Within transition-state theory on HSE06-D3(BJ)//r2SCAN+rVV10, tricarbonyl(cycloheptatriene)molybdenum adsorbed on amorphous Si3N4 film surface with NH2 and NH site densities of 4.3 and 4.3 nm⁻², respectively (1.16 nm² cell, gas at 10 Pa) (remark: not checked against measurements; one patch of a glass that a learned potential made; the slab has a lower form) is found to have a log10 of the equilibrium fractional coverage by the intact molecule, ignoring reactions (250 °C) of -4.8. Within transition-state theory on r2SCAN+rVV10, HfI4 adsorbed on a full inhibitor layer of trimethoxy(propyl)silane (bound by Si(nPr)(OMe)3 + H* → SiC5H13O2* + CH4O; 2.5 per nm²) on amorphous HfO2 surface with an OH density of 6.7 nm⁻² (1.19 nm² cell, gas at 10 Pa) (remark: not checked against measurements; one patch of a glass that a learned potential made; with estimated vibrations) is found to have a log10 of the equilibrium fractional coverage by the intact molecule, ignoring reactions (250 °C) of -9.8. Bis(cyclopentadienyl)dihydridomolybdenum adsorbed on a full inhibitor layer of acetic acid (bound by AcOH + OH* → C2H3O2* + H2O; 5.4 per nm²), less one molecule per cell, on amorphous Al2O3 surface with an OH density of 7.2 nm⁻² (1.11 nm² cell, gas at 10 Pa) was studied in transition-state theory on rev-vdW-DF2//r2SCAN+rVV10 (remark: not checked against measurements; one patch of a glass that a learned potential made; the reference layer relaxed to a lower form; the slab has a lower form; with estimated vibrations), where its log10 of the equilibrium fractional coverage by the intact molecule, ignoring reactions (250 °C) equals -7.5. Bis(tert-butylimido)bis(dimethylamido)molybdenum adsorbed on a full inhibitor layer of acetylacetone (enol) (bound by Hacac → C5H7O2* + ½ H2; 3.3 per nm²), less one molecule per cell, on bare Mo(110) (1.54 nm² cell, gas at 10 Pa) was studied in transition-state theory on optB88-vdW//r2SCAN+rVV10 (remark: not checked against measurements; with estimated vibrations), where its log10 of the equilibrium fractional coverage by the intact molecule, ignoring reactions (250 °C) equals -5.8. Tricarbonyl(cycloheptatriene)molybdenum adsorbed on methylated a-SiO2 slab modeling SiOCH, bearing 2.8 Si-CH3 groups and 1.4 OH groups per nm² (1.45 nm² cell, gas at 10 Pa) was studied in transition-state theory on optB88-vdW//r2SCAN+rVV10 (remark: not checked against measurements; one patch of a glass that a learned potential made; the slab may have a lower form), where its log10 of the equilibrium fractional coverage by the intact molecule, ignoring reactions (250 °C) equals -5.9. Within transition-state theory on rev-vdW-DF2//r2SCAN+rVV10, SiH3(NSi2H6) adsorbed on a full inhibitor layer of (dimethylamino)trimethylsilane (bound by SiMe3(NMe2) → SiC5H14N* + ½ H2; 2.0 per nm²) on W (110), bare (1.48 nm² cell, gas at 10 Pa) (remark: not checked against measurements; the inhibitors move aside, over an unknown barrier; with estimated vibrations) is found to have a log10 of the equilibrium fractional coverage by the intact molecule, ignoring reactions (250 °C) of 0.0. (dimethylamino)trimethylsilane adsorbed on clean (100)-oriented TiN surface (1.16 nm² cell, gas at 10 Pa) was studied in transition-state theory on rev-vdW-DF2//r2SCAN+rVV10 (remark: not checked against measurements), where its log10 of the equilibrium fractional coverage by the intact molecule, ignoring reactions (250 °C) equals -6.6. Within transition-state theory on r2SCAN+rVV10, (cyclopentadienyl)tris(dimethylamido)hafnium adsorbed on a full inhibitor layer of methanethiol (bound by MeSH → CH3S* + ½ H2; 6.3 per nm²) on Ru (0001), bare (1.57 nm² cell, gas at 10 Pa) (remark: not checked against measurements; with estimated vibrations) is found to have a log10 of the equilibrium fractional coverage by the intact molecule, ignoring reactions (250 °C) of -9.4. Trimethylaluminium adsorbed on Cu native-oxide surrogate, Cu2O(100) with 5.6 bridging OH per square nanometer (1.43 nm² cell, gas at 10 Pa) was studied in transition-state theory on HSE06-D3(BJ)//r2SCAN+rVV10 (remark: not checked against measurements), where its log10 of the equilibrium fractional coverage by the intact molecule, ignoring reactions (250 °C) equals -0.3. (dimethylamino)trimethylsilane adsorbed on pristine Si–Co–Si trilayer-terminated CoSi2(111) (1.10 nm² cell, gas at 10 Pa) was studied in transition-state theory on optB88-vdW//r2SCAN+rVV10 (remark: not checked against measurements), where its log10 of the equilibrium fractional coverage by the intact molecule, ignoring reactions (250 °C) equals -6.6. Bis(ethylcyclopentadienyl)ruthenium adsorbed on a full inhibitor layer of 1-hexyne (bound by BuCCH → C6H9* + ½ H2; 6.1 per nm²) on Cu (111), bare (1.48 nm² cell, gas at 10 Pa) was studied in transition-state theory on optB88-vdW//r2SCAN+rVV10 (remark: not checked against measurements; with estimated vibrations), where its log10 of the equilibrium fractional coverage by the intact molecule, ignoring reactions (250 °C) equals -9.7.